Simulation summary

When YMn₄Si₂ (Cmmm, No. 65) is calculated with r2SCAN meta-GGA, the lattice constant a is 3.863 Å, the lattice constant b is 12.91 Å and the lattice constant c is 3.840 Å.
When Ni at the Pt position (Ni_Pt) in SrPt₂Cd₄ (P4₂/mnm, No. 136) (1 in 8) is calculated with r2SCAN+rVV10, the density of states within about 0.4 eV of the Fermi level is 0.367 states/eV per atom.
We ran DFT (PBEsol) on Ni at the Pt position (Ni_Pt) in L12 MnPt₃ (Pm3̄m, No. 221) (1 in 24) and found that its density of states within about 0.4 eV of the Fermi level is 0.887 states/eV per atom, its spin polarisation near the Fermi level is 36.84 %, its net spin moment of the cell is 34 μB and its largest spin moment on one atom is 3.762 μB.
We ran r2SCAN meta-GGA on Ge3Sb2SeTe5 (P1) (remark: doubtful) and found that its density of states within about 0.4 eV of the Fermi level is 0.226 states/eV per atom.
We ran r2SCAN+SOC on a neutral vacancy on the Nb sublattice (V_Nb) (site 2 of 2) in Ti₂Nb₃CN₄ (P6̄m2, No. 187) (40-atom cell) and found that its density of states within about 0.4 eV of the Fermi level is 0.421 states/eV per atom.
When the (110) surface of Fe2HfF8 (I-42m) (3.5 Å film) is calculated with r2SCAN meta-GGA, the surface energy is 0.85 J/m2.
When a neutral As-on-N antisite (As_N) in In₄NP₂As (Pm, No. 6) (32-atom cell, from the pure elements) is calculated with BLYP+D3(BJ) (remark: doubtful: it includes the strain energy of another functional's geometry), the defect formation energy is -0.84 eV.
We ran r2SCAN meta-GGA on the (100) surface of Pt5Zn2Al (Pbam) (10.8 Å film) and found that its work function is 4.93 eV.
When SrCuO₆I (P312, No. 149) is calculated with HSE06 hybrid DFT, the largest spin moment on one atom is 1.096 μB.
We ran SOGGA on a (010)-cut slab of Sc₃Sb₂Te (about 12 Å thick ({110} on the underlying cubic axes), with Nb for the outermost Sb) and found that its density of states within about 0.2 eV of the Fermi level is 1.486 states/eV per atom.
When the InGa₃P₃As (112̄0) surface (R3m, No. 160) (9.9 Å film) is calculated with SevenNet-l3i5 (machine-learned potential), the surface energy is 0.49 J/m2.
When the ordered Hf₀.₂Ti₀.₈C (1 0 0) surface (C2/m, No. 12) (8.9 Å film) is calculated with rev-vdW-DF2 (remark: doubtful: it includes the strain energy of another functional's geometry), the surface energy is 4.21 J/m2.
We ran MEAM (force field) on the MnFe₃Co (1 0 0) surface (Imm2, No. 44) (4.8 Å film) and found that its surface energy is 2.13 J/m2.
We ran HSE06 hybrid DFT on the YAu₂Ga₂ (1 0 0) surface (I4/mmm, No. 139) (6.0 Å film) and found that its work function is 3.97 eV.
When the ordered Ge₀.₅Si₀.₅O₂ (0 0 1) surface (P2₁/c, No. 14) (4.7 Å film) is calculated with AM05, the ionization energy is 7.81 eV.
We ran DFT (PBEsol) on a neutral vacancy on the N sublattice (V_N) (site 2 of 4) in HfTi₂N₃ (P1̄, No. 2) (24-atom cell, from the pure elements) and found that its defect formation energy is 2.89 eV.